- Co3Ge3MnTiW (Pmn21, no. 31), (010) surface: r2SCAN (remark: on (010), next to Co and Mn) energy of NH3's fragments side by side in r2SCAN -1.33 eV
- ILa2O3TeY (P4/nmm, no. 129): HSE06 computed least direct gap 2.97 eV
- GaNi2Pd4Si5 (Pmc21, no. 26), neutral Ni monovacancy (V_{Ni}): r2SCAN change of the net moment by a vacancy 0.00 μB
- Bi18GdSb5Se36 (Pm, no. 6): r²SCAN+rVV10 density 6.98 g/cm³, energy above competing phases 24 meV/atom, cohesive energy 3.14 eV/atom
- O3VZn (P-1, no. 2): HSE06 volume 11 Å³ per atom
- Hf7In2N8 (P-3m1, no. 164): r2SCAN volume 14 Å³ per atom
- La2Se3 (Pnma, no. 62): r²SCAN+rVV10 bulk modulus 65 GPa
- O20SiV7 (P1, no. 1), nonmagnetic calculation: r²SCAN+U energy of formation -2.3 eV per atom
- BaZr2Ir3PtAl2 (P4/nmm): r2SCAN density 10.81 g/cm³, energy above competing phases 84 meV/atom, cohesive energy 6.20 eV/atom, states at Fermi level 0.51 per eV per atom
- Lu2TiTa2Si4 (P41): r2SCAN energy of formation -0.8 eV per atom
- Al2Bi2CdSr2Zr11 (I4/mmm, no. 139): PBEsol shear modulus 39 GPa, Young's modulus 99 GPa
- Ag2LiS4Sb (I-4, no. 82): HSE06 computed band gap 1.9 eV
- Ga6SeTe5 (Cmc21, no. 36), (001) surface: r²SCAN+rVV10 surface energy 0.1 J/m²
- Ca5Cl2Ga12H8O8S12 (P-3m1, no. 164): HSE06+D3 computed band gap 1.2 eV
- AgAlBeCdS4 (I-4, no. 82): r²SCAN+rVV10 density 4.02 g/cm³, energy above competing phases 12 meV/atom, cohesive energy 4.00 eV/atom
- Sc5Pd4Pt5ZnSn4 (I-4), (130) surface: LDA surface energy 1.5 J/m²